Simulation summary

C4 Mo1 Si2 W1 (P3m1), ε_[0001] = -1%, uniaxial | SCAN | density of states within about 0.2 eV of the Fermi level: 0.370 states/eV per atom
Cu1 Ge1 La1 Zn2 (Fmm2) | AM05 | density of states within about 0.4 eV of the Fermi level: 0.394 states/eV per atom